We ran GAM on orthorhombic TaCo₅ [#65] (ferromagnetic) and found that its net magnetic moment μ is 1.01 μB per atom.